DFT results

RbCrF3 [C2/m]
functional: hybrid DFT (HSE06)
calculated E$_{gap}$: 3.37 eV

hexagonal ZnAuRh$_2$Ba$_4$ [P$\bar{6}$m2, no. 187]
functional: vdW-DF3-opt1
E$_f$: -0.34 eV atom⁻¹